Calculated properties

crystal  symmetry  case  theory  remark  result
monoclinic ZrO₂  -  Al-on-Zr substitution (Al_{Zr}), charge +1, spin 1, about C1 symmetry, nucleus: O with 1 Al at 2.00 Å and 3 Zr at 2.13 to 2.36 Å, 2.89 Å from the atom with the most spin  HSE06 hybrid DFT  a lower, rearranged state exists  ¹⁷O principal hyperfine coupling constant (smallest in magnitude) 0.96 MHz; intermediate-magnitude principal value of the ¹⁷O hyperfine tensor -1.24 MHz; ¹⁷O principal hyperfine coupling constant (largest in magnitude) -9.45 MHz; core-polarization contribution to the ¹⁷O isotropic hyperfine coupling constant 3.25 MHz
CuAl2  I4/mcm  free-standing 1.84 nm thick (110) film, 17 atomic layers, both faces Al-terminated and cut 1.35 Å above the next Al layer, 300 K, current along [001]  PBEsol on rescaled r2SCAN geometries  not checked against measurements  ballistic conductance per unit width for a Fermi level shift of -0.2 eV 21.5 G₀/nm; ballistic conductance per unit width for a Fermi level shift of -0.1 eV 21.6 G₀/nm; ballistic conductance per unit width for a Fermi level shift of +0.1 eV 21.2 G₀/nm; ballistic conductance per unit width for a Fermi level shift of +0.2 eV 20.2 G₀/nm
amorphous Si₃N₄ with surface densities of 4.3 NH₂ and 4.3 NH per nm²  -  reaction C2H2N3* + H2 → triazole + H* at a full inhibitor layer of 1,2,4-triazole (bound by triazole + NH2* → C2H2N3* + NH3; 3.4 per nm²), 1.16 nm² cell  r2SCAN+rVV10  one patch of a glass that a learned potential made; the slab has a lower form  q_Bader of the reacting Si atom at the transition state 3.08 e; q_Bader of the reacting N atom at the transition state -0.85 e
Heusler InCu₂Sc  -  -  PBEsol + Boltzmann transport with electron-phonon scattering  the same calculation in r2SCAN missed its lab check  phonon-limited electrical resistivity at 295 K 14.1 μΩ-cm; EMFP at 295 K (ρλ product / phonon-limited resistivity) 9.37 nm
CFI₂ + F channel of gas-phase CF₂I₂ dissociation  -  -  r2SCAN-D4//ωB97X-D3(BJ)  not checked against measurements  BDE(0 K) 4.59 eV
HfO₂/SiO₂ (Al-doped) on Si(001)  -  mean line of the regular O atoms inside the amorphous SiO2 on the channel's upper face in a stack  HSE06 ΔSCF  one small model of the interface  O 1s core-electron binding energy (CEBE) from the Si VBM, anchored to one measured line 531.89 eV
aqueous process yielding Si(CH₃)₂(OSiH₃)(OP(O)(OH)₂) + SiH₃(OH) from Si(CH₃)₂(OSiH₃)₂ + H₃PO₄  -  undissociated molecules at 1 mol/L in pure water, no explicit solvent  r2SCAN-D4/SMD//B3LYP-D4  checked against only a few measurements  ΔG at 25 °C 7.0 kJ/mol
HCHO(ads) → HCO(ads) + H(ads) on Si-terminated Mo₃Si(110)  -  -  harmonic transition-state theory on optB88-vdW//rev-vdW-DF2  the same calculation in rev-vdW-DF2 missed its lab check on barriers  log10 kf(200 °C) in s⁻¹ 7.9; log10 kf(300 °C) in s⁻¹ 8.8; log10 kf(400 °C) in s⁻¹ 9.4; log10 of the reverse rate constant in s⁻¹ at 300 °C, per site at unit coverages 12.0; log₁₀ of the surface reaction probability per collision from the gas phase at 300 °C 0.0
amorphous multicomponent oxide with In, Ga and Zn cations in a mole ratio of 1:4:1  -  Ga atom (neighbours O at 1.83, 1.83, 1.85 and 1.91 Å; nearest metal In at 3.00 Å; 2.47 Å from the defect) at interstitial H (charge +1; as a hydroxyl; nearest metals Ga at 2.3 Å, Zn at 2.5 Å, Ga at 2.5 Å, Ga at 2.5 Å and Zn at 2.8 Å)  r2SCAN ΔSCF  not checked against measurements; a learned potential made the glass; without the cell's charged background, about 0.2 eV higher per unit of positive charge  Ga 2p core-level binding energy shift relative to the Ga average in the defect-free film 0.05 eV
bare W(110) slab  -  tricarbonyl(trimethylenemethane)ruthenium adsorbed on a full inhibitor layer of (dimethylamino)trimethylsilane (bound by SiMe3(NMe2) → SiC5H14N* + ½ H2; 2.0 per nm²), less one molecule per cell,, 1.48 nm² cell, gas at 10 Pa  transition-state theory on rev-vdW-DF2//r2SCAN+rVV10  not checked against measurements; with estimated vibrations  log₁₀ of the equilibrium fractional surface coverage of the undissociated molecule at 250 °C, reactions excluded 0.0
bare Cu(111)  -  ordered monolayer of the sulfonic acid C10H5F17O3S (R-SO3H → RSO3* + ½ H2, R = 1H,1H,2H,2H-perfluorodecyl)  rev-vdW-DF2  not checked against measurements; a small difference, which magnifies errors  differential reaction energy per molecule from 2.60 to 3.04 molecules/nm² (negative = favorable) -2.0 eV; differential reaction energy per molecule from 3.04 to 3.64 molecules/nm² (negative = favorable) -2.2 eV
Sc solute at the (10-11)[1-210] symmetrical tilt grain boundary in hcp Ru  -  one solute atom per 0.66 nm²  r2SCAN meta-GGA  only its sign was checked against measurements  Rice-Wang change in cleavage work per impurity atom (negative when embrittling), impurity left in place on cleavage -0.90 eV; change in work of separation per unit area (solute left in its as-cleaved position) -0.22 J m-2
zircon-type HfSiO₄  -  Ta-on-Hf substitution (Ta_{Hf})  r2SCAN meta-GGA  -  Bader charge on Ta for defect charge state q = +1 3.13 e; Bader charge on Ta for defect charge state q = 0 2.70 e; Bader charge on Ta for defect charge state q = -1 2.21 e
amorphous multicomponent oxide with In, Ga and Zn cations in a mole ratio of 4:2:3  -  O atom (bonded to 2 In and 1 Ga; 2.82 Å from the defect) at an O vacancy holding one H (charge +1; as H on metal; the missing O was bonded to 3 In; nearest metals In at 2.0 Å, In at 2.5 Å, Zn at 2.8 Å, In at 2.9 Å and In at 3.3 Å)  HSE06 on r2SCAN geometries  such values missed their lab check; a learned potential made the glass  oxygen-17 quadrupolar coupling C_Q 5.03 MHz
hexagonal La₂O₃  -  missing O atom (V_{O}), on the O site with 6 La neighbours at a mean 2.73 Å, net spin 0 μB at charge +2 and 1 μB at charge +1, in a metastable form at charge +2  HISS  this method missed its lab check  (2+/+) double donor level above the valence band 3.59 eV; (2+/+) double donor level below the conduction band 2.30 eV
a-SiO₂ surface with OH coverage of 4.1 nm⁻²  -  etch step (*O)2Si(OH)2 + HCOOH(g) → (*O)Si(OCHO)(OH)2 + *OH (HCOOH breaking the Si-O back bond; once the site has reacted with 1 H2O), at the Si that starts bonded to O at 1.61, O at 1.63, O at 1.63 and O at 1.63 Å, whose 1.63 Å bond breaks, 1.45 nm² cell  transition-state theory on HSE06-D3(BJ)//r2SCAN+rVV10  r2SCAN+rVV10 missed its lab check on barriers; one patch of a glass that a learned potential made; one site of one small amorphous model; the surface is metastable, as it has a lower form  log10 of the rate of passage through the TS in s⁻¹ per free site from the gas-phase reactant at 1 Torr and 250 °C -5.6; log10 of the rate of passage through the TS in s⁻¹ per free site from the gas-phase reactant at 1 Torr and 600 °C -3.0; log10 of the rate constant in s⁻¹ for reaction from the adsorbed state at 25 °C -12.2; log10 of the rate constant in s⁻¹ for reaction from the adsorbed state at 250 °C -1.7; log10 of the rate constant in s⁻¹ for reaction from the adsorbed state at 600 °C 3.8
gaseous RhCp  -  name: (cyclopentadienyl)rhodium  ωB97M-V//ωB97X-D3(BJ)  -  Rh 5s character of the added electron's orbital in the geometry-optimised anion 84 %; added-electron orbital character not attributable to occupied free-atom shells (geometry-optimized anion) 12 %; RMS orbital radius of the additional electron in the relaxed negative ion 2.5 angstrom
single Zn atom on freestanding monolayer 1H-MoS₂ with one Mo and three adjacent S atoms removed from the upper face  -  where it lands from above, in a periodic sheet of 77 atoms  r2SCAN+rVV10  -  HOMO energy relative to the vacuum level on the atom's side -5.83 eV; lowest unoccupied molecular orbital (LUMO) energy with respect to the vacuum on the atom's side of the sheet -5.25 eV
gas-phase dissociative ionization e⁻ + GaMe(NCO) → GaMe + NCO⁺ + 2 e⁻  -  -  ωB97M-V//ωB97X-D3(BJ)  not checked against measurements  thermodynamic threshold (T = 0 K) 14.47 eV
Si2N2O  Cmc21  vacancy of O next to a vacancy of Si, charge -1, spin 1/2, about C1 symmetry, nucleus: N with 2 Si at 1.63 Å, 3.05 Å from the atom with the most spin  r2SCAN on HSE06 geometries  -  local spin population from Voronoi analysis 0.053 electrons
a-InGaZnO₄ at a low density of 4.75 g/cm³  -  O atom (bonded to 1 In, 1 Ga and 1 Zn; 3.36 Å from the defect) at interstitial H (charge -1; as H on metal; nearest metals In at 1.7 Å, Ga at 2.8 Å, Ga at 3.5 Å and Zn at 3.7 Å)  LAK on r2SCAN geometries  such values missed their lab check; a learned potential made the glass; usually not the lowest form at this charge; the sign means little, as η is near 1  oxygen-17 quadrupolar coupling C_Q -4.29 MHz
alpha-Al2O3  R-3c  interstitial Si, charge +4, no free-carrier scattering, 1e20 defects/cm³, averaged over directions  HSE06 (partly with r2SCAN force constants) + T-matrix and Boltzmann transport  the same calculation in r2SCAN missed its lab check on dopants that give free carriers; the defect's scattering is probably a little low  300 K lattice thermal conductivity with phonon MFPs boundary-limited to 20 nm 9.50 W m-1 K-1; 300 K lattice thermal conductivity with phonon MFPs boundary-limited to 100 nm 14.7 W m-1 K-1; 300 K lattice thermal conductivity with phonon MFPs boundary-limited to 1000 nm 21.9 W m-1 K-1
AlIn₃As₄  P-43m  W-on-In substitution (W_{In}), an ordered alloy  HSE06 hybrid DFT  a further charge may be stable  most positive thermodynamically stable charge state 1 e; minimum stable charge q_min 0.00 e
CH₃NH* → CH₃* + NH* step on the Ni/Si-terminated NiSi(010) slab (bulk axes ordered b < a < c)  -  -  rev-vdW-DF2  -  transition-state C–N bond length for the bond being broken 2.10 angstrom; abs(ν_imag) at the TS, rigid slab 540 1/cm; q_Bader(ads) at the TS -1.19 e; ΔE_ZPE‡ for the forward reaction -0.16 eV